crystal, system, functional, remark, result
N at the Σ9 (114)[1-10] symmetric tilt grain boundary in fcc Rh, "interstitial, 0.82 solute atoms per nm²", LAK + Landauer transport, the same calculation in r2SCAN missed its lab check on pure metals' clean boundaries; may not be converged, ΔRA relative to the clean boundary 0.051 fΩ m²; RA product 0.450 fΩ m²; average electron reflection coefficient 51.8 %; Landauer conductance per unit area 1.152 ×10¹⁵ S/m²
Ru-doped Σ5 (310)[001] symmetric tilt grain boundary in bcc W, "substituting for W, 6.3 solute atoms per nm²", r2SCAN + Landauer transport, this method missed its lab check on pure metals' clean boundaries; the solute changed the boundary's structure; the functionals differ widely on the added resistance; may not be converged, ΔRA relative to the clean boundary 0.070 fΩ m²; RA product 1.21 fΩ m²; average electron reflection coefficient 51.2 %; Landauer conductance per unit area 0.4246 ×10¹⁵ S/m²
Mg at the Σ3 (112) symmetric tilt boundary with a [1-10] tilt axis in fcc iridium, "substituting for Ir, 2.76 solute atoms per nm²", r2SCAN + Landauer transport, this method missed its lab check on pure metals' clean boundaries; may not be converged, ΔRA relative to the clean boundary 0.205 fΩ m²; RA product 0.780 fΩ m²; average electron reflection coefficient 60.9 %; Landauer conductance per unit area 0.7815 ×10¹⁵ S/m²
"bcc Mo asymmetric Σ75 (3 -4 0)/(2 -11 10) GB, 52.2° misorientation, with interstitial S", "site ranked 49 of 93 from the most stable by a learned potential, 0.67 solute atoms per nm²", r2SCAN + Landauer transport, this method missed its lab check on pure metals' clean boundaries, ΔRA relative to the clean boundary 0.048 fΩ m²; RA product 0.992 fΩ m²; mean electron reflectivity seen from the (3 -4 0) grain 54.2 %; mean electron reflectivity seen from the (2 -11 10) grain 53.5 %; Landauer conductance per unit area 0.5430 ×10¹⁵ S/m²
Σ7(321)[-111] symmetric tilt GB of CsCl-type NiAl with Mn replacing Ni, 1.09 solute atoms per nm², LDA + Landauer transport, the same calculation in r2SCAN missed its lab check on pure metals' clean boundaries; what a magnetic solute adds depends strongly on the functional; may not be converged, ΔRA relative to the clean boundary 0.088 fΩ m²; RA product 0.781 fΩ m²; average electron reflection coefficient 45.1 %; Landauer conductance per unit area 0.5769 ×10¹⁵ S/m²
P substituting for Cu at the Σ5 (310)[001] symmetric tilt grain boundary in θ-CuAl2, 1.1 solute atoms per nm², LAK + Landauer transport, the same calculation in r2SCAN missed its lab check on pure metals' clean boundaries; may include another fault beside the boundary; may not be converged, ΔRA relative to the clean boundary 0.127 fΩ m²; RA product 0.651 fΩ m²; average electron reflection coefficient 37.2 %; Landauer conductance per unit area 0.5713 ×10¹⁵ S/m²